Calculations on an oxygen self-interstitial in monoclinic zirconium oxide (P21/c) (M_tot = 0 μ_B at q = +2, M_tot = 1 μ_B at q = +1) with r2SCAN + one-dimensional multiphonon theory with HSE06 coupling (remark: one charge is never the lowest (negative U); the host also self-traps holes; such values missed their lab check badly, and real capture can be far faster) yield a direct multiphonon hole capture cross-section at 300 K, charge state +1 of 1.9e-21 cm².
With HSE06 + one-dimensional multiphonon theory, we obtain for the gallium vacancy neighboring a calcium-for-gallium substitution in wurtzite gallium(III) nitride (P63mc) (M_tot = 2 μ_B at q = +2, M_tot = 1 μ_B at q = +1) (remark: the same atoms are lower as another defect; such values missed their lab check badly, and real capture can be far faster) a direct multiphonon hole capture cross-section at 300 K, charge state +1 of 1.6e-17 cm², a direct multiphonon hole capture cross-section at 150 K, charge state +1 of 3.1e-18 cm², a direct multiphonon hole capture cross-section at 450 K, charge state +1 of 3.3e-17 cm², a direct multiphonon rate coefficient for hole capture at T = 300 K into the defect with initial charge q = +1 of 1.6e-10 cm³/s and an activation energy of the hole capture cross section near 300 K for charge state +1 of 0.05 eV.
With HSE06 + one-dimensional multiphonon theory, we obtain for an iron-for-aluminum substitution in 2H-aluminum nitride (M_tot = 4 μ_B at q = +1, M_tot = 5 μ_B at q = 0) (remark: near or past the s-wave limit, so it only shows fast capture; such values missed their lab check badly, and real capture can be far faster) a direct multiphonon hole capture cross-section at 300 K, charge state 0 of 3.2e-14 cm², a direct multiphonon hole capture cross-section at 150 K, charge state 0 of 4.8e-14 cm², a direct multiphonon hole capture cross-section at 450 K, charge state 0 of 2.5e-14 cm², a direct multiphonon rate coefficient for hole capture at T = 300 K into the defect with initial charge q = 0 of 3e-07 cm³/s and an activation energy of the hole capture cross section near 300 K for charge state 0 of -0.02 eV.
Calculations on the oxygen vacancy neighboring a magnesium-for-zinc substitution in B4 zinc(II) oxide (M_tot = 0 μ_B at q = +2, M_tot = 1 μ_B at q = +1) with HSE06 + one-dimensional multiphonon theory (remark: one charge is never the lowest (negative U); the pair isn't bound at some charges; from an extrapolated curve; near or past the s-wave limit, so it only shows fast capture; such values missed their lab check badly, and real capture can be far faster) yield an electron capture cross-section σ_n at 300 K via direct multiphonon emission, defect charge q = +2 before capture of 6.4e-13 cm², an electron capture cross-section σ_n at 150 K via direct multiphonon emission, defect charge q = +2 before capture of 2.2e-13 cm², an electron capture cross-section σ_n at 450 K via direct multiphonon emission, defect charge q = +2 before capture of 8.6e-13 cm², an electron capture coefficient C_n at 300 K by direct multiphonon capture, initial charge state +2 of 1.5e-05 cm³/s and a thermal activation energy of σ_n near 300 K, electron capture at q = +2 of 0.03 eV.